First-principles data

r²SCAN+SOC run on Sn2InTe4 [P2/m] finished: density of electronic states g(E) within roughly 0.2 eV on either side of the Fermi level = 0.362 states/eV per atom
MEAM (force field) run on Co7 Mn1 [Fm3̄m], +0.5% biaxial strain in the (110) plane finished: strain energy E_s = 0.568 meV/atom, average in-plane stress (tensile positive) = 1.632 GPa